First-principles data

When 193Ir Mössbauer spectroscopy of Ir₄BaB₄ [P4₂/n] is calculated with r2SCAN meta-GGA, the quadrupolar splitting for Ir is -1.75 mm/s, the principal EFG component V_zz at the Ir site is -11.2 ×10²¹ V/m² and the (V_xx − V_yy)/V_zz at the Ir site is 0.29.
When F on O's site in B-Nb2O5 [C2/c] (site 8f at 0.11 0.45 0.97) is calculated with r2SCAN with HSE06 band edges (remark: further charges may be stable), the donor level (0/+) below E_c is 0.41 eV.
When a random solid solution of Sn₀.₁₂₇Pb₀.₈₇₃S [Fm3̄m] is calculated with HSE06 hybrid DFT, the computed band gap is 0.62 eV.
We ran r2SCAN meta-GGA on Ir₂RuSc₈ [C2/m] and found that its principal EFG component V_zz at the Ir site is -22.9 ×10²¹ V/m² and its (V_xx − V_yy)/V_zz at the Ir site is 0.83.
We ran r2SCAN+U with HSE06's shift on non-crystalline 70Al₂O₃-30La₂O₃ (mol%) (remark: a learned potential made the glass) and found that its computed E_Tauc is 5.625 eV and its RI at 633 nm is 1.808.
We ran r2SCAN meta-GGA on InAuRh₂Sc₄ [R3̄m] and found that its principal EFG component V_zz at the Au site is 3.57 ×10²¹ V/m², its (V_xx − V_yy)/V_zz at the Au site is 0.00, its magnitude of C_Q(Au) is 47.3 MHz and its max. NQR freq. (Au) is 23.6 MHz.
We ran HSE06+SOC on holes in 33R-silicon carbide and found that its thermoelectric power (TEP) at 300 K with doping of 1e+18 per cubic centimetre is 600 μV K⁻¹, its thermoelectric power (TEP) at 300 K with doping of 1e+20 per cubic centimetre is 213 μV K⁻¹ and its thermoelectric power (TEP) at 300 K with doping of 1e+21 per cubic centimetre is 67 μV K⁻¹.
When MgAgYTe₃ [P2₁/m] is calculated with r2SCAN+SOC (remark: The undoped crystal's own electrons and holes change the coefficient by 10 μV/K or more up to 10¹⁸ per cm³ at 600 K and up to 10¹⁹ at 900 K, and the second set's often at heavier doping and lower temperature too. Those values, of which some even have their sign reversed, hang on the gap, and on giving electrons and holes the same relaxation time. r2SCAN usually makes a gap too narrow. HSE06 gives these bands a gap of 0.89 eV), the Seebeck coefficient at zero doping and 300 K with 1/τ(E) ∝ DOS(E) is -177 μV K⁻¹.
When W substituting for Ta in orthorhombic lanthanum tantalate is calculated with r2SCAN with HSE06 band edges (remark: further charges may be stable; The perfect crystal gains by a distortion that a defect or a carrier set off in another calculation, so it is probably unstable at 0 K, and these numbers are for the undistorted form), the emission FWHM at 300 K for hole capture in charge state 0 is 0.69 eV.
When NiBiTeO₆ [P3̄1c] is calculated with HSE06 hybrid DFT, the computed band gap is 0.36 eV.
When 193Ir Mössbauer spectroscopy of Ir₂RuCa₄ [C2/m] is calculated with r2SCAN meta-GGA, the quadrupolar splitting for Ir is 1.71 mm/s, the principal EFG component V_zz at the Ir site is 11.1 ×10²¹ V/m² and the (V_xx − V_yy)/V_zz at the Ir site is 0.06.
We ran r2SCAN+SOC on electron carriers in CuHfSiAs [P4/nmm] (remark: The undoped crystal's own electrons and holes change the coefficient by 10 μV/K or more up to 10²¹ per cm³ at 300 K, up to 10²¹ at 600 K and up to 10²¹ at 900 K, and the second set's often at heavier doping and lower temperature too. Those values hang on the overlap, and on giving electrons and holes the same relaxation time. r2SCAN can close a real gap) and found that its thermoelectric power (TEP) at 300 K with doping of 1e+18 per cubic centimetre is -5 μV K⁻¹, its thermoelectric power (TEP) at 300 K with doping of 1e+19 per cubic centimetre is -5 μV K⁻¹, its thermoelectric power (TEP) at 300 K with doping of 1e+20 per cubic centimetre is -5 μV K⁻¹ and its thermoelectric power (TEP) at 300 K with doping of 1e+21 per cubic centimetre is -3 μV K⁻¹.
When Sn₆AuPt₃ [R3̄m] is calculated with r2SCAN meta-GGA, the principal EFG component V_zz at the Au site is -25.4 ×10²¹ V/m², the (V_xx − V_yy)/V_zz at the Au site is 0.00, the magnitude of C_Q(Au) is 336 MHz and the max. NQR freq. (Au) is 168 MHz.
We ran GW (G₀W₀@r2SCAN) on Bi₄Pd₄Zr₃ [I4̄2m] and found that its computed minimum vertical gap between the valence and conduction bands is 1.10 eV, its VBM quasiparticle weight Z is 0.76, its quasi-particle pole strength at the conduction band bottom is 0.76, its computed fundamental gap including spin–orbit effects is 0.49 eV and its computed spin-orbit-corrected direct band-gap energy is 0.99 eV.
We ran r2SCAN meta-GGA on ZnAu₂Mn [Fm3̄m] and found that its universal anisotropy index A^U is 12.
We ran r2SCAN meta-GGA on CaPtSb [P-6m2] and found that its principal EFG component V_zz at the Pt site is 29.6 ×10²¹ V/m² and its (V_xx − V_yy)/V_zz at the Pt site is 0.00.
When Al₂FeSe₃S [P1] is calculated with r2SCAN meta-GGA, the Fe a-axis RMS displacement at 298 K is 0.110 Å, the square root of the b-axis mean-square displacement of Fe at 298 K is 0.103 Å, the r.m.s. amplitude of thermal vibration of Fe along the c-axis at T = 298 K is 0.119 Å, the Al a-axis RMS displacement at 298 K is 0.103 Å, the square root of the b-axis mean-square displacement of Al at 298 K is 0.102 Å and the r.m.s. amplitude of thermal vibration of Al along the c-axis at T = 298 K is 0.100 Å.
When Sr3GaSb [C2/m] is calculated with r2SCAN+rVV10, the density of states at the Fermi energy is 0.23 per eV per atom and the bare linear specific-heat coefficient γ_b is 2.70 mJ/(mol K²).
When LaCoN3 [P-1] is calculated with r2SCAN meta-GGA, the N a-axis RMS displacement at 298 K is 0.126 Å, the square root of the b-axis mean-square displacement of N at 298 K is 0.104 Å and the r.m.s. amplitude of thermal vibration of N along the c-axis at T = 298 K is 0.105 Å.
When Ta2CoP [P21/m] is calculated with r2SCAN+SOC, the cobalt orbital moment m_orb for the [1 0 0.57] spin direction is 0.041 Bohr magnetons.
When NbP(001)/BPO₄(100) is calculated with r2SCAN+rVV10 (remark: this method failed a lab check: work of separation), the work of separation is 0.21 J/m².
When Cd₂SeTe(001) contacted by PtIn₂ is calculated with r2SCAN with HSE06 band edges (remark: this method failed its lab check), the Φ_Bn is 0.18 eV and the Φ_Bp is 0.91 eV.
When PaCdNa₂S₄ [P2/m] is calculated with r2SCAN meta-GGA, the cohesive energy (E_coh) is 4.16 eV atom⁻¹ and the volumetric mass density is 4.73 g/cm3.
We ran r2SCAN meta-GGA on InPt₂Mg₃La₃ [P6̄2m] and found that its principal EFG component V_zz at the Pt site is 27.7 ×10²¹ V/m² and its (V_xx − V_yy)/V_zz at the Pt site is 0.00.
We ran r2SCAN+U on A-site-ordered perovskite Fe₄Cu₃PrO₁₂ (for T = 300 K) and found that its phonon frequency at 50% of cumulative κ_lat (grain size 100 nm) is 92 cm^-1 and its phonon frequency at 90% of cumulative κ_lat (grain size 100 nm) is 247 cm^-1.
We ran r2SCAN+rVV10 and r2SCAN on BiCa₃P [Pnma] and found that its polaron effective mass m*_p (electron) is 0.24 mₑ and its m_pol (holes) is 0.58 mₑ.
We ran r2SCAN meta-GGA on Zn₂Ir₂Co₂TiHf [P4̄m2] and found that its principal EFG component V_zz at the Hf site is -1.10 ×10²¹ V/m², its (V_xx − V_yy)/V_zz at the Hf site is 0.46, its magnitude of C_Q(Hf) is 89.5 MHz and its max. NQR freq. (Hf) is 18.8 MHz.
We ran r2SCAN meta-GGA on TaIrIn₇O₈ [F4̄3m] and found that its centre of gravity of the occupied In 5s states with respect to the top of the valence band is -5.48 eV, its centre of gravity of the occupied In 5p states with respect to the top of the valence band is -4.62 eV and its centre of gravity of the occupied Ir 5d states with respect to the top of the valence band is -2.97 eV.
We ran r2SCAN+rVV10 on U₂AgBa₃S₉ [P3m1] and found that its centre of gravity of the occupied U 5f states with respect to the top of the valence band is -1.34 eV, its number of electrons in occupied 3p states per S atom is 4.7 and its centre of gravity of the occupied S 3p states with respect to the top of the valence band is -2.36 eV.
When Sn substituting for Bi in Bi₂Sr₂O₂Se₃ [C2/m] is calculated with DD-RSH-CAM (remark: further charges may be stable), the transition level (−/+) above E_v is 0.58 eV and the transition level (−/+) below E_c is 1.22 eV.
We ran HSE06 hybrid DFT on As on Se's site in CuGa2AsSe2 [I-4m2] (remark: further charges may be stable) and found that its acceptor level (−/0) above E_v is 0.52 eV and its acceptor level (−/0) below E_c is 0.37 eV.
We ran r2SCAN+SOC on Cr₂ZnSe₂S₂ [F4̄3m] and found that its magnetocrystalline anisotropy constant is -0.0046 MJ/m³ and its MCA energy is -0.0019 meV per magnetic atom.